First-principles data

amorphous Si4O5N2, reaction Si-N + H2 → Si-H + H-N of one molecule with one Si-N bond, at one 1.74 Å bond picked as typical, with the attacked Si bonded to 2 O and 2 N, and the leaving N to 3 Si at angles of 115° and 126° to the bond, before the molecule comes; r²SCAN+rVV10 (remark: a learned potential made the glass); atoms-in-molecules (AIM) charge on the Si undergoing attack: 3.20 e; Bader charge on the leaving N atom: -2.33 e
silicon (amorphous, hydrogenated, 10 at.% H, cell formula H<sub>12</sub>Si<sub>108</sub>), reaction Si-H + HBr → Si-Br + H2 of one molecule with one Si-H bond, at one 1.5 Å bond picked as typical, with the attacked Si bonded to H at 1.50, Si at 2.33, Si at 2.35 and Si at 2.48 Å, and the leaving H to 1 Si, in the product; r²SCAN+rVV10 (remark: a learned potential made the glass); atoms-in-molecules (AIM) charge on the Si undergoing attack: 0.31 e; QTAIM charge of the molecule's Br atom: -0.65 e
amorphous SiO<sub>2</sub> (densified), reaction Si-O + H2 → Si-H + H-O of one molecule with one Si-O bond, reaction product at one 1.65 Å bond chosen for a low-energy saddle point, where the attacked Si had 4 O neighbours and the leaving O had 2 Si, its other bond lying at 123° to this one; r²SCAN+rVV10 (remark: the glass is a bond-switching model); atoms-in-molecules (AIM) charge on the Si undergoing attack: 3.13 e; Bader charge on the leaving O atom: -1.46 e; Bader charge on the attacking H atom of the molecule: -0.66 e; net atomic charge of the transferred H from Bader analysis: 0.66 e